Calculated properties

Formula	Space group	System	Functional	Calculated bandgap energy [eV]	experiment
thortveitite-type In2Ge2O7	C2/m	[100]–[010] shear strain: +3.6%	HSE06	3.88	unstrained In2Ge2O7 (C2/m): band gap 4.43 eV